DFT results

We ran r²SCAN on an interstitial Cu atom (Cu_i) in alpha-Ga2O3 in R-3c, #167 (charge state +1) (remark: rough, as an atom is too loosely held to be harmonic) and found that its on-site force constant of Cu (softest direction) is 3.6 eV/Å², its on-site force constant of Cu (intermediate direction) is 3.6 eV/Å² and its on-site force constant of Cu (stiffest direction) is 14.1 eV/Å².